r2SCAN run on Ce2TiReN6 in P21/c finished: Im ε_inter at ħω = 3 eV = 11, Im ε_inter at ħω = 5 eV = 6.3
r2SCAN run on In4RhMg in I4/mcm finished: Im ε_inter at ħω = 3 eV = 18, Im ε_inter at ħω = 5 eV = 5.3
r2SCAN run on RuTiYSi2 in I-4m2 finished: Im ε_inter at ħω = 3 eV = 17, Im ε_inter at ħω = 5 eV = 7.5
r2SCAN run on TlHg3Ba4 in I4/mmm finished: Im ε_inter at ħω = 0.5 eV = 55, Im ε_inter at ħω = 0.75 eV = 34, Im ε_inter at ħω = 1 eV = 28, Im ε_inter at ħω = 1.25 eV = 21, Im ε_inter at ħω = 1.5 eV = 16, Im ε_inter at ħω = 2 eV = 11
r2SCAN run on Rh2Sr in Fd-3m finished: Im ε_inter at ħω = 0.5 eV = 66, Im ε_inter at ħω = 0.75 eV = 55, Im ε_inter at ħω = 1 eV = 48, Im ε_inter at ħω = 1.25 eV = 42, Im ε_inter at ħω = 1.5 eV = 40, Im ε_inter at ħω = 2 eV = 18
r2SCAN run on GaZn6Ag6 in P6/mmm finished: Im ε_inter at ħω = 0.5 eV = 79, Im ε_inter at ħω = 0.75 eV = 75, Im ε_inter at ħω = 1 eV = 71, Im ε_inter at ħω = 1.25 eV = 51, Im ε_inter at ħω = 1.5 eV = 41, Im ε_inter at ħω = 2 eV = 20
r2SCAN run on IrCo7 in Fm-3m finished: Im ε_inter at ħω = 0.5 eV = 57, Im ε_inter at ħω = 0.75 eV = 46, Im ε_inter at ħω = 1 eV = 46, Im ε_inter at ħω = 1.25 eV = 36, Im ε_inter at ħω = 1.5 eV = 32, Im ε_inter at ħω = 2 eV = 24
r2SCAN run on Ir3NiMg2Ge4 in P-4m2 finished: Im ε_inter at ħω = 3 eV = 9.3, Im ε_inter at ħω = 5 eV = 6.3